1. VPO5 (#15): TASK calculated TASK lowest direct band gap minus fundamental band gap 0.00 eV